Simulation summary

Q: What does r2SCAN+rVV10 give for C5H4ClNO2 (space group P2_1/c)?
A: The avg. Bader vol. (C) is 9.6 Å³, the avg. Bader vol. (H) is 4.6 Å³, the avg. Bader vol. (O) is 14.6 Å³, the avg. Bader vol. (N) is 14.2 Å³ and the avg. Bader vol. (Cl) is 28.3 Å³.

Task: estimate the DFT (r2SCAN) result for La3Cu4Ag2 (space group C2/m).
Answer: maximum ρλ over the transport axes 19.4 ×10⁻¹⁶ Ω m²

Q: What does DFT (r2SCAN) give for Mg3Ru2CuSn3 (space group P-62m)?
A: The Ru 4d electron count per atom (filled states) is 7.8, the E_F-referenced center of mass of the occupied Ru 4d partial DOS is -1.93 eV, the Cu 3d electron count per atom (filled states) is 9.8, the E_F-referenced center of mass of the occupied Cu 3d partial DOS is -3.62 eV, the Sn 5s electron count per atom (filled states) is 1.5 and the E_F-referenced center of mass of the occupied Sn 5s partial DOS is -7.95 eV.

Task: estimate the r2SCAN+rVV10 result for SrEuI4 (space group P2/m).
Answer: minimum europium–iodine bond distance d_min 3.24 Å and minimum strontium–iodine bond distance d_min 3.27 Å

Q: What does DFT (r2SCAN) give for HfZrPt6 (space group P4/mmm)?
A: The unscreened free-electron (Drude) plasma energy is 2.22 eV, the ħω of the lowest plasmon is 13.00 eV, the solar absorptance of an opaque sample is 44 %, the T_vis of a 10 nm film is 14 %, the bandwidth of hyperbolic dispersion is 0.00 eV and the mean imaginary dielectric constant ε₂ due to interband transitions at wavelengths of 800 to 2500 nm is 10.

Q: What does DFT (r2SCAN) give for CaY2SnC (space group P4/mmm)?
A: The calculated bandgap is 0.0 eV.

Task: estimate the DFT (r2SCAN) result for BiRhS (space group P2_13).
Answer: band gap pressure coefficient 10.5 meV/GPa, calculated band gap volume deformation potential -1.25 eV, calculated direct band gap deformation potential ∂E_g,dir/∂ln V -0.59 eV and bulk modulus (K) 119 GPa

Task: estimate the hybrid DFT (HSE06) result for NiSO4 (space group Cmcm).
Answer: calculated bandgap 5.0 eV

Task: estimate the DFT (r2SCAN) result for HfPdZn (space group P-62m).
Answer: DOS at E_F with SOC 0.53 per eV per atom

Task: estimate the DFT (r2SCAN) result for MoCrIr6 (space group P-6m2).
Answer: minimum chromium–iridium bond distance d_min 2.69 Å, first-neighbor distance r(Ir–Ir) 2.69 Å and minimum molybdenum–iridium bond distance d_min 2.69 Å

Task: estimate the DFT (r2SCAN) result for CeBe13 (space group Fm-3c).
Answer: Re ε_r at 633 nm wavelength 2.8 and imaginary relative permittivity (2nk) at 633 nm 16

Task: estimate the DFT (r2SCAN) result for Au2InSn (space group Pm).
Answer: L* 91, CIELAB red-green coordinate a* 1, CIELAB b* 1 and C* (CIELAB color) 2

Q: What does r2SCAN+rVV10 shifted to the HSE06 gap give for Zr3TiS8 (space group R-3m)?
A: The refractive index perpendicular to the c axis at 589 nm is 4.16 and the c-axis refractive index at 589 nm is 3.11.

Task: estimate the DFT (r2SCAN) result for Rb2Zn2Si8O19 (space group C2).
Answer: O 2p electron count per atom (filled states) 5.2 and oxygen 2p band centre (filled states only, valence band top at zero) -3.04 eV

Q: What does hybrid DFT (HSE06) give for Na3Bi2MnS6 (space group C2/m)?
A: The calculated lowest direct bandgap is 0.57 eV and the calculated band gap including spin-orbit coupling is 0.48 eV.

Task: estimate the r2SCAN+rVV10 result for C6H9GdO9 (space group P2_1).
Answer: mean Bader charge on gadolinium atoms 2.30 e, mean Bader charge on hydrogen atoms 0.27 e, mean Bader charge on carbon atoms 1.10 e and mean Bader charge on oxygen atoms -1.26 e

Task: estimate the r2SCAN+U result for NaCoF4 (space group P2_1/c).
Answer: calculated lowest direct bandgap 2.81 eV

Q: What does DFT (r2SCAN) give for Y5ON4 (space group Immm)?
A: The Im ε_inter at ħω = 0.5 eV is 16, the Im ε_inter at ħω = 0.75 eV is 3.5, the Im ε_inter at ħω = 1 eV is 1.4, the Im ε_inter at ħω = 1.25 eV is 0.68, the Im ε_inter at ħω = 1.5 eV is 0.38 and the Im ε_inter at ħω = 2 eV is 0.17.

Q: What does r2SCAN+U give for Mn2AlO4 (space group Pnma)?
A: The ΔH_f is -2.4 eV atom⁻¹.

Q: What does r2SCAN+rVV10 give for C26H20N2 (space group C2)?
A: The minimum carbon–hydrogen bond distance d_min is 1.08 Å, the minimum carbon–nitrogen bond distance d_min is 1.28 Å and the first-neighbor distance r(C–C) is 1.38 Å.

Q: What does DFT (r2SCAN) give for Nb2Mn3Pt (space group R-3m)?
A: The mean Bader charge on niobium atoms is 0.83 e, the mean Bader charge on manganese atoms is 0.07 e and the mean Bader charge on platinum atoms is -1.88 e.

Q: What does DFT (r2SCAN) give for SrPdSi (space group P21/c)?
A: The partial DOS of Sr 4d states at E_F per eV and Sr atom is 0.22, the partial DOS of Pd 4d states at E_F per eV and Pd atom is 0.13 and the partial DOS of Si 3p states at E_F per eV and Si atom is 0.32.

Q: What does DFT (r2SCAN) give for Ca2RuPdN (space group P4/mmm)?
A: The partial DOS of Ca 3d states at E_F per eV and Ca atom is 0.23, the partial DOS of Ru 4d states at E_F per eV and Ru atom is 0.75, the partial DOS of Pd 4d states at E_F per eV and Pd atom is 0.19 and the partial DOS of N 2p states at E_F per eV and N atom is 0.20.

Q: What does DFT (r2SCAN) give for Ti2Ni9Ge (space group P4/mmm)?
A: The density of electronic states at ε_F is 0.20 per eV per atom.

Q: What does DFT (r2SCAN) give for PdSb2 (space group Pnnm)?
A: The Pd 4d electron count per atom (filled states) is 9.2, the E_F-referenced center of mass of the occupied Pd 4d partial DOS is -4.00 eV, the Sb 5s electron count per atom (filled states) is 1.7, the E_F-referenced center of mass of the occupied Sb 5s partial DOS is -9.42 eV, the Sb 5p electron count per atom (filled states) is 3.2 and the E_F-referenced center of mass of the occupied Sb 5p partial DOS is -3.19 eV.

Task: estimate the r2SCAN shifted to the HSE06 gap result for La2ScVS6 (space group P2_1/c).
Answer: RI at 589 nm (23° from the c axis) 2.42, real part of the refractive index for E ∥ b at 589 nm 2.45 and real part of the refractive index at 589 nm with the electric field 11° off the a axis 2.73

Task: estimate the DFT (r2SCAN) result for the 193Ir Mössbauer spectrum of Rb2Hg2IrO6 (space group P-1).
Answer: isomeric shift of iridium referred to Ir metal 0.60 mm/s

Q: What does DFT (r2SCAN) give for CaMg4Ga2 (space group Cmmm)?
A: The C44 is 33.1 GPa, the C55 is 31.3 GPa and the C66 is 29.4 GPa.

Q: What does r2SCAN+U give for Ni6OF11 (space group Pm)?
A: The avg. Bader vol. (Ni) is 8.7 Å³, the avg. Bader vol. (O) is 12.3 Å³ and the avg. Bader vol. (F) is 12.3 Å³.

Task: estimate the DFT (r2SCAN) result for Ti3GaN (space group Pm-3m).
Answer: spectral position of the reflectivity minimum 720 nm and minimum reflectance of the dip 42 %

Task: estimate the r2SCAN+U result for Na2Fe(AsO4)(CO3) (space group P2_1/m).
Answer: mean Bader charge on sodium atoms 0.90 e, mean Bader charge on iron atoms 1.97 e, mean Bader charge on carbon atoms 2.37 e, mean Bader charge on arsenic atoms 2.85 e and mean Bader charge on oxygen atoms -1.28 e

Task: estimate the r2SCAN+rVV10 result for Ag2PbInCl8 (space group P2/m).
Answer: absolute local spin moment on Ag including SOC 0.20 μ_B and total spin moment M_spin with spin–orbit coupling (SOC) 1.00 μB per formula unit